* BaSrTiO4 (I4mm): r²SCAN+rVV10 ρ 5.57 g/cm3, energy relative to competing phases 12 meV per atom, crystal binding energy relative to isolated atoms 6.29 eV/atom
* LaRh (Pnma): PBEsol ρ 8.87 g/cm3, DOS at the Fermi level 0.38 per eV per atom
* SrScN2 (R-3m): r²SCAN ρ 4.59 g/cm3, energy relative to competing phases 345 meV per atom, crystal binding energy relative to isolated atoms 4.93 eV/atom, DOS at the Fermi level 0.51 per eV per atom
* CoU2S5 (C2/c): r²SCAN ρ 7.31 g/cm3, energy relative to competing phases 31 meV per atom, crystal binding energy relative to isolated atoms 5.27 eV/atom, DOS at the Fermi level 0.17 per eV per atom